crystal & symmetry & case & theory & remark & result \\
\hline
YBiO$_{2}$I$_{2}$ & - & Te incorporated on the I sublattice (next to 1 Bi, 4 I, 4 O and 4 Y) in a sheet, 1/8 substitution & DFT (LDA) & doubtful & E$_{vac}$ − E$_{F}$ 6.20 eV \\
LaYMo$_{2}$O$_{8}$ & I$\bar{4}$m2 & - & DFT (r2SCAN) & - & heat of formation -2.79 eV/atom \\